Computed values

When the reaction O-H* + MoO2Cl2 → O-MoO2Cl* + HCl at a full inhibitor layer of butyl(dimethylamino)dimethylsilane (bound by SiMe2(nBu)(NMe2) + H* → SiC6H15* + C2H7N; 2.1 per nm²), less one molecule per cell, on amorphous SiO2 surface with an OH density of 4.1 nm⁻² (1.45 nm² cell, gas at 10 Pa) is calculated with transition-state theory on optB88-vdW//r²SCAN+rVV10 (remark: not checked against measurements; one patch of a glass that a learned potential made; the slab has a lower form; with estimated vibrations), the log10 of the net rate per site in s⁻¹, ignoring competing reactions (250 °C) is -0.5, the log10 of the net rate per site in s⁻¹, ignoring competing reactions (400 °C) is -0.6 and the log10 of the net rate per site in s⁻¹, ignoring competing reactions (550 °C) is -0.6.
We ran transition-state theory on rev-vdW-DF2//r²SCAN+rVV10 on the reaction Mo(C6H6)* + H2 → MoH(C6H6)* + H* (with that H on an atom that held the fragment, with further changes of bonds) on amorphous Si3N4 with 4.3 NH2 and 4.3 NH per nm², carrying the product of Mo(C6H6)2 → Mo(C6H6)* + C6H6 (1.16 nm² cell, gas at 10 Pa) (remark: not checked against measurements; a lower path may exist; includes a rearrangement of the surface; its edge-sharing tetrahedra may be unusually reactive; one patch of a glass that a learned potential made; other bonds change too; the adsorbed molecule has a nearly broken bond; the precursor's own reaction is doubtful; the product can fall back, so it assumes a further step that takes 1 s; the slab has a lower form) and found that its log10 of the net rate per site in s⁻¹, ignoring competing reactions (150 °C) is -11.9, its log10 of the net rate per site in s⁻¹, ignoring competing reactions (250 °C) is -11.4, its log10 of the net rate per site in s⁻¹, ignoring competing reactions (350 °C) is -11.3 and its log10 of the net rate per site in s⁻¹, ignoring competing reactions (450 °C) is -11.2.